Simulation summary

Compound  Space group  System  Method  Remark  ΔE$_{sub}$ [eV]
β-MoGe$_2$  -  Ni-for-Ge substitution, 1-in-18 replacement  LDA  doubtful: it includes the strain energy of another functional's geometry  1.2
RbNbCl6  R-3m  S substituting for Cl, 1 in 24  PET-OMat-S (machine-learned potential)  -  2.5
orthorhombic GaAl$_7$As$_8$  Amm2, #38  Si-for-Al substitution (site 4 of 4), 1-in-21 replacement  r2SCAN+D3(BJ)+SOC  doubtful: it includes the strain energy of another functional's geometry  2.1
orthorhombic YAlGeO$_5$  Pbam, #55  F-for-O substitution (next to 2 Ge), 1-in-20 replacement  r2SCAN+D3(BJ)  -  1.8